Simulation summary

HSE06 run on CaY₃ (No. 194) (remark: doubtful: it includes the strain energy of another functional's geometry) finished: E_form = 0.14 eV per atom
PET-OMat-S (machine-learned potential) run on BaSr₃Zn₂ (No. 12) finished: E_form = -0.13 eV per atom
MS-B86bl run on TaNb₂Si₂ (No. 127) (remark: doubtful: it includes the strain energy of another functional's geometry) finished: E_form = -0.62 eV per atom
mBEEF run on Zr₄TeSe₃ (No. 25) finished: E_form = -1.19 eV per atom
LDA run on Y₃Sb₂S (No. 164) (remark: doubtful: it includes the strain energy of another functional's geometry) finished: E_form = -1.51 eV per atom
r2SCAN run on hR24-tungsten triboride (No. 166) finished: E_form = -0.31 eV per atom
HSE06 run on SnSiCo₆Ge₄ (No. 191) (remark: doubtful: it includes the strain energy of another functional's geometry) finished: E_form = 0.03 eV per atom
PBEsol run on Co₅Al₂Ga₄ (No. 44) finished: E_form = -0.42 eV per atom
TM run on NiAg₂Cu₄ (No. 107) (remark: doubtful: it includes the strain energy of another functional's geometry) finished: E_form = 0.07 eV per atom
PET-MAD-S 1.6 (machine-learned potential) run on FeB-type zirconium monogermanide finished: E_form = -0.88 eV per atom
r²SCAN+SOC run on Sn₅As₄P (No. 139) (remark: doubtful: it includes the strain energy of another functional's geometry) finished: E_form = -0.02 eV per atom
PET-MAD-S 1.6+D3(BJ) (machine-learned potential) run on Cd3Hg2S4Se (I-4m2) finished: E_form = -0.61 eV per atom
HSE06 run on SrPd₂Ga₃ (No. 191) finished: E_form = -0.73 eV per atom
PET-MAD-S 1.6 (machine-learned potential) run on CuAu₃In₈ (No. 89) finished: E_form = -0.12 eV per atom
rSCAN run on Y2Ga2Se (R-3m) (remark: doubtful: it includes the strain energy of another functional's geometry) finished: E_form = -1.34 eV per atom
vdW-DF2 run on Ca2Au3InAl2Ga2 (I212121) (remark: doubtful: it includes the strain energy of another functional's geometry) finished: E_form = -0.46 eV per atom
MS1 run on yttrium sesquioxide (No. 167) finished: E_form = -3.72 eV per atom; vs lab value: Y2O3 (Ia-3): formation enthalpy -1907 kJ/mol (298 K)
r²SCAN+SOC run on TiAgZnIn (No. 99) (remark: doubtful: it includes the strain energy of another functional's geometry) finished: E_form = -0.14 eV per atom
LDA run on Mg₂ZnS₂Se (No. 36) (remark: doubtful: it includes the strain energy of another functional's geometry) finished: E_form = -1.20 eV per atom
HSE06 run on Zr₄NiGe (No. 97) (remark: doubtful: it includes the strain energy of another functional's geometry) finished: E_form = -0.51 eV per atom
PET-OMAD-S (machine-learned potential) run on Mg₂Y₃In (No. 123) finished: E_form = -0.27 eV per atom
PET-OMat-S (machine-learned potential) run on LaIrCoP₂ (No. 119) finished: E_form = -0.97 eV per atom
r2SCAN run on NiSn₂ (No. 62) finished: E_form = -0.05 eV per atom
r2SCAN run on Ti₂Co₃Ir₃ (No. 166) finished: E_form = -0.41 eV per atom